With PBEsol on rescaled r2SCAN geometries, we obtain for cleavage through a sheet of interstitial H in the (0001) plane of CSi (P63mc) (polytype 4H, 6.1 H per nm² (1 per 2 primitive 2D cells), no net charge, cleavage between atomic planes spaced 1.89 Å, one face Si-terminated, the other C-terminated) (remark: not checked against measurements; may depend on the slab's thickness) a relaxed ΔW_sep per H atom (bulk-to-surface E_seg, negative if embrittling) of -4.77 eV, a relative change in relaxed cleavage energy compared with the pristine crystal of -62.8 % and a relaxed cleavage energy (sum over both faces) of 2.75 J/m^2.